We ran r²SCAN+rVV10 on an unsupported 6-cation-layer (100) slab cleaved from ferroelectric o-ZrO2 (Pca21) (polar axis c, 1×2 cell, bare, doped with 1 Ca for Zr and 1 O vacancy per 51 Å² cell, dopants in the second cation layer) (remark: this method missed its lab check; the doped film is only metastable with the dopants in the middle; includes a rearrangement of a face with the dopants in the middle) and found that its E(Ca at site) − E(Ca at mid-film), negative if favorable is -0.302 eV per Ca.

When an unsupported (001) nanosheet comprising 6 cationic layers of m-Hf0.5Zr0.5O2 (P21/c) (Hf and Zr in alternate planes, 2×1 cell, bare, doped with 1 Ca for Hf and 1 O vacancy per 53 Å² cell, dopants in the second cation layer at the face with the lower vacuum level before doping) is calculated with r²SCAN on r²SCAN+rVV10 geometries (remark: the same calculation in r2SCAN+rVV10 missed its lab check), the E(Ca at site) − E(Ca at mid-film), negative if favorable is -0.480 eV per Ca.

We ran r²SCAN on r²SCAN+rVV10 geometries on a free-standing (110) film of 6 cation layers cut from rutile (P42/mnm) TiO2 (2×1 cell, bare, doped with 1 Ca for Ti and 1 O vacancy per 38 Å² cell, dopants in the second cation layer) (remark: the same calculation in r2SCAN+rVV10 missed its lab check; includes a move of the O vacancy to the surface) and found that its E(Ca at site) − E(Ca at mid-film), negative if favorable is 0.020 eV per Ca.